Computed values

compound, space group, functional, volume [Å³/atom]
CdZnS2, No. 31, PBEsol, 21.8